Computed values

TASK predicts that Ca3GaN3 in C2/m has an excess of the minimum direct energy gap over Eg (DFT, TASK functional) of 0.02 eV.

TASK predicts that GaCuGeS4 in I-4 has an excess of the minimum direct energy gap over Eg (DFT, TASK functional) of 0.16 eV.

TASK predicts that Al2Ca3P4 in C2/c has an excess of the minimum direct energy gap over Eg (DFT, TASK functional) of 0.00 eV.

TASK gives Rb2GeP2 in Ibam an excess of the minimum direct energy gap over Eg (DFT, TASK functional) of 0.32 eV.

TASK predicts that LiAlSe2 in Pna21 has an excess of the minimum direct energy gap over Eg (DFT, TASK functional) of 0.09 eV.

TASK predicts that cubic perovskite strontium titanate has an excess of the minimum direct energy gap over Eg (DFT, TASK functional) of 0.36 eV.

TASK predicts that BeAg2SiS4 in I-4 has an excess of the minimum direct energy gap over Eg (DFT, TASK functional) of 0.15 eV.

TASK gives Ca2Ni3O8 in C2/m an excess of the minimum direct energy gap over Eg (DFT, TASK functional) of 0.13 eV.

TASK predicts that Na2ZnGeO4 in Pc has an excess of the minimum direct energy gap over Eg (DFT, TASK functional) of 0.09 eV.

TASK gives Sn3Ba2O8 in C2/m an excess of the minimum direct energy gap over Eg (DFT, TASK functional) of 0.53 eV.

TASK predicts that KZn2BO3Br2 in R32 has an excess of the minimum direct energy gap over Eg (DFT, TASK functional) of 0.32 eV.

TASK gives ordered AgBSe0.5S1.5 in C2 an excess of the minimum direct energy gap over Eg (DFT, TASK functional) of 0.20 eV.